Calculated properties

Q: What does HISS give for a Ga dangling bond (backed by three As) near the interface of Al2O3 on In0.5Ga0.5As(110) (1.2 Å into the In0.5Ga0.5As from interface 1, the upper (110) face of In0.5Ga0.5As against Al2O3, total charge -1, reaction: Ga-H + H in a bond of the channel → bare Ga + H2) (remark: one path at one site in one model; the bonds that change differ from those named; not checked against measurements)?
A: The energy of the initial state relative to the neutral dangling bond alone, H2 in the gas and an electron at the conduction edge of In0.5Ga0.5As is 0.44 eV and the energy of the transition state relative to the neutral dangling bond alone, H2 in the gas and an electron at the conduction edge of In0.5Ga0.5As is 1.49 eV.